With DFT-r2SCAN, we obtain for the (010) facet of monoclinic Ba$_3$O$_6$Tc (C2/m, No. 12) (12.0 Å film) a specific surface energy of 0.66 J/m^2.
Calculations on the (11$\bar{2}$0) facet of 211 MAX phase AlCTa$_2$ (7.7 Å film) with vdW-DF3-opt1 (remark: doubtful: it includes the strain energy of another functional's geometry) yield a specific surface energy of 3.14 J/m^2.
Calculations on the (110) facet of tetragonal CuHf$_4$Zn (P4/mmm, No. 123) (8.9 Å film) with DFT-r2SCAN yield a specific surface energy of 2.07 J/m^2.
Calculations on the (100) facet of monoclinic CuNiO$_2$ (C2/m, No. 12) (9.7 Å film) with DFT-r2SCAN (remark: doubtful) yield a specific surface energy of 0.78 J/m^2.
With DFT (LDA), we obtain for the (110) facet of L10 FeNi (7.0 Å film) (remark: doubtful: it includes the strain energy of another functional's geometry) a specific surface energy of 3.37 J/m^2.
With DFT-HSE06, we obtain for the (11$\bar{2}$0) facet of trigonal Mo$_2$N$_4$RuTi (P$\bar{3}$m1, No. 164) (7.1 Å film) (remark: doubtful: it includes the strain energy of another functional's geometry) a specific surface energy of 2.31 J/m^2.
Calculations on the (110) facet of tetragonal AgAu$_4$Nb (P4/mmm, No. 123) (8.1 Å film) with DFT-PBEsol yield a specific surface energy of 1.50 J/m^2.
With r²SCAN+SOC, we obtain for the (110) surface of Zr3InC (C2/m) (8.4 Å film) a specific surface energy of 1.80 J/m^2.
With PET-OMAD-S (machine-learned potential), we obtain for the (11$\bar{2}$0) facet of rhombohedral Al$_2$As$_3$Ga$_3$N$_2$ (R3m, No. 160) (3.7 Å film) a specific surface energy of 0.20 J/m^2.
Calculations on the (11-20) surface of Ti3NiS6 (R-3) (8.6 Å film) with DFT-r2SCAN yield a specific surface energy of 0.65 J/m^2.
With DFT-PBEsol, we obtain for the (11-20) surface of CuSnSb (P3m1) (10.1 Å film) a specific surface energy of 0.74 J/m^2.
With DFT-PBEsol, we obtain for the (11$\bar{2}$0) facet of hexagonal IrRu (P$\bar{6}$m2, No. 187) (4.1 Å film) a specific surface energy of 3.54 J/m^2.
With LDA (VWN), we obtain for the (010) facet of orthorhombic MoNb$_5$ (Cmmm, No. 65) (13.7 Å film) (remark: doubtful: it includes the strain energy of another functional's geometry) a specific surface energy of 2.50 J/m^2.
Calculations on the (101) facet of tetragonal Fe$_5$Ir (P4/mmm, No. 123) (10.7 Å film) with HISS (remark: doubtful: it includes the strain energy of another functional's geometry) yield a specific surface energy of 1.97 J/m^2.
Calculations on the (100) facet of orthorhombic MgSb$_2$Sn$_2$ (Cmc2$_1$, No. 36) (4.7 Å film) with DFT-r2SCAN yield a specific surface energy of 0.27 J/m^2.
With DFT (LDA), we obtain for the (11$\bar{2}$0) facet of trigonal BaPd$_2$Sb$_2$Zr (P$\bar{3}$m1, No. 164) (9.1 Å film) (remark: doubtful: it includes the strain energy of another functional's geometry) a specific surface energy of 1.04 J/m^2.
Calculations on the (11$\bar{2}$0) facet of rhombohedral InO$_3$Sc (R3m, No. 160) (5.1 Å film) with MACE-MPA-0 (machine-learned potential) yield a specific surface energy of 1.10 J/m^2.
Calculations on the (10$\bar{1}$0) facet of hexagonal IrLa$_3$Ni$_2$Sn$_3$ (P$\bar{6}$2m, No. 189) (6.4 Å film) with DFT-HSE06 (remark: doubtful: it includes the strain energy of another functional's geometry) yield a specific surface energy of 1.13 J/m^2.
Calculations on the (110) facet of tetragonal PtTi$_4$Zn (P4/mmm, No. 123) (8.8 Å film) with WC (remark: doubtful: it includes the strain energy of another functional's geometry) yield a specific surface energy of 2.14 J/m^2.
Calculations on the (111) surface of Ti3Sb (Pm-3m) (7.1 Å film) with DFT-r2SCAN yield a specific surface energy of 1.45 J/m^2.
With r²SCAN+SOC, we obtain for the (010) surface of ScRh6Ga5 (Cmmm) (12.8 Å film) a specific surface energy of 1.53 J/m^2.
Calculations on the (100) surface of BaIrNiAs2 (I-4m2) (8.0 Å film) with DFT-r2SCAN yield a specific surface energy of 0.62 J/m^2.
Calculations on the (001) facet of monoclinic strontium selenite (P2$_1$/m, No. 11) (6.2 Å film) with DFT-PBEsol yield a specific surface energy of 0.27 J/m^2.
Calculations on the (001) facet of orthorhombic CuHfSi$_4$Zr (Cmcm, No. 63) (5.5 Å film) with HISS (remark: doubtful: it includes the strain energy of another functional's geometry) yield a specific surface energy of 2.05 J/m^2.